Calculated properties

A (110) slab of Ti-Ta-Rh compound Ti2TaRh3 [P4/mmm] (thickness t = 8.2 Å) was studied in r2SCAN, where its electron work function equals 4.26 eV.
A (001) slab of Zr-Ir compound ZrIr [Cmcm] (thickness t = 4.3 Å) was studied in r2SCAN, where its electron work function equals 3.89 eV.
A (100) slab of Mg-Ag-In compound MgAg8In2 [C2/m] (thickness t = 7.2 Å) was studied in vdW-DF-C09, where its electron work function equals 4.12 eV.
In experiments on TiSi2 (Fddd), the work function is 4 eV. The (11-20) surface of C40 TiSi2 [P6222] (8.6 Å film) was studied in LDA, where its electron work function equals 4.29 eV.
Within HSE06, a (11-20) slab of Ca-Pd-Zn-Ga compound CaPdZnGa [R3m] (thickness t = 6.5 Å) is found to have an electron work function of 3.21 eV.
A (11-20) slab of cobalt nickel tungsten phosphide (CoNiW2P4) [P-3m1] (thickness t = 8.2 Å) was studied in PBEsol, where its electron work function equals 4.93 eV.
Within PBEsol, a (110) surface slab of Ca-Y-Ir compound CaYIr (thickness of about 7 Å, with substitution of the outermost Ca by Sr) is found to have an electron work function of 2.83 eV.
The (110) surface of TaAu5 [P4/mmm] (4.1 Å film) was studied in HSE06 (remark: doubtful), where its electron work function equals 4.84 eV.
Within HSE06, the (11-20) surface of Sc2AsS [R-3m] (13.1 Å film) is found to have an electron work function of 3.33 eV.
a Hf4CN(110) slab [I41md] (thickness t = 10.7 Å) was studied in HSE12s, where its electron work function equals 3.41 eV.
The (100) surface of V3Co7 [C2/m] (6.2 Å film) was studied in EV93 (remark: doubtful), where its electron work function equals 3.45 eV.
Within LDA, a Br dopant on a Se site (Br_Se) in a sheet of MoNbS3Se (site fraction 1/6) (remark: doubtful) is found to have an electron work function of 5.85 eV.
Within HSE03, a (110) slab of Mg-Zr-Ru-Rh compound MgZrRuRh [F-43m] (thickness t = 6.7 Å) is found to have an electron work function of 4.28 eV.
Within r²SCAN+SOC, a (001) slab of Au-Pd-Sn compound Au2Pd3Sn2 [C2/m] (thickness t = 13.0 Å) is found to have an electron work function of 4.63 eV.
A (11-20) slab of Ca-Mg-Au-In compound CaMgAu4In2 [R-3m] (thickness t = 11.9 Å) was studied in r²SCAN+SOC, where its electron work function equals 4.08 eV.
Within PBEsol, a (001) slab of Ta-W-Mo compound TaW2Mo8 [C2/m] (thickness t = 17.8 Å) is found to have an electron work function of 4.08 eV.
The (110) surface of Ir4Co [I4/m] (8.4 Å film) was studied in PBEsol+SOC, where its electron work function equals 5.21 eV.
A (10-10) slab of Ru-Ir compound Ru5Ir [P-62m] (thickness t = 16.2 Å) was studied in PBEsol, where its electron work function equals 4.49 eV.
a TaSiC2(010) slab [Cm] (thickness t = 8.1 Å) was studied in SOGGA, where its electron work function equals 3.98 eV.
A (110) slab of Ni-Cu-Al compound Ni3CuAl2 [P4/mmm] (thickness t = 6.1 Å) was studied in LDA, where its electron work function equals 5.13 eV.
Within HSE06, a (100) slab of La-Rh-In compound La2Rh2In3 [C2/m] (thickness t = 14.1 Å) is found to have an electron work function of 3.30 eV.
a Ti6CSb2(101) slab [Fm-3m] (thickness t = 9.6 Å) was studied in HISS, where its electron work function equals 4.06 eV.
Within PBEsol, the (0001) surface of PuCl3 [P63/m] (4.2 Å film) (remark: doubtful) is found to have an electron work function of 5.39 eV.
A (110) slab of Cr-Ir-Al compound CrIrAl2 [Fm-3m] (thickness t = 6.4 Å) was studied in LDA, where its electron work function equals 4.82 eV.
A (11-20) slab of titanium gallium carbide (Ti2GaC) [R-3m] (thickness t = 4.6 Å) was studied in r2SCAN, where its electron work function equals 3.68 eV.
Within vdW-DF, a (110) slab of La-Ni compound La2Ni3 [Cmce] (thickness t = 4.4 Å) is found to have an electron work function of 1.58 eV.
an IrGeP(110) slab [Pmn21] (thickness t = 10.1 Å) was studied in HISS (remark: doubtful), where its electron work function equals 5.09 eV.
Within r2SCAN, a Pd3Ti3Ge2Si(10-10) slab [P-62m] (thickness t = 22.6 Å) is found to have an electron work function of 3.70 eV.
A (11-20) surface slab of yttrium hafnium phosphide (YHfP2) (around 8 Å in thickness, indices relative to the ordered structure's axes, outermost Y exchanged for Er) was studied in PBEsol, where its electron work function equals 3.73 eV.
A (010) slab of zirconium zinc silicide (Zr2ZnSi) [Amm2] (thickness t = 3.8 Å) was studied in HSE06, where its electron work function equals 3.69 eV.
A (11-20) slab of scandium zirconium tin carbide (ScZrSnC) [P63mc] (thickness t = 5.0 Å) was studied in r2SCAN, where its electron work function equals 3.23 eV.
Within r2SCAN, a (110) slab of W-Co-Al compound WCo5Al4 [P4/mmm] (thickness t = 7.8 Å) is found to have an electron work function of 4.84 eV.